the reaction CCH2CHCH(O)CHC* → CHCH(O)CHC* + CH2C* on Ru(0001) was studied in r2SCAN+rVV10//rev-vdW-DF2 (remark: not checked against measurements), where its reaction energy (each species adsorbed separately) equals -0.10 eV.
Within rev-vdW-DF2//r2SCAN+rVV10, the reaction SiH3(NSi2H6) → SiH2(NSi2H6)* + H* on clean Cu(111) surface (0.88 nm² surface unit cell) (remark: not checked against measurements) is found to have a reaction energy (from the separated reactants to the adsorbed products, with the surface annealed) of -1.06 eV.
Within r2SCAN+rVV10//rev-vdW-DF2, the surface reaction NH₂(a) → NH(a) + H(a) on Ir(111) at a pre-existing NH coverage of 5.8 nm⁻² (1.03 nm² surface supercell) (remark: not checked against measurements) is found to have a reaction energy (each species adsorbed separately) of -0.08 eV.
Within RPBE//rev-vdW-DF2, MoH₂(a) → MoH(a) + H(a) on the Mo(321) facet (remark: this method puts whole depositions too far uphill) is found to have a reaction energy (each species adsorbed separately) of -0.17 eV.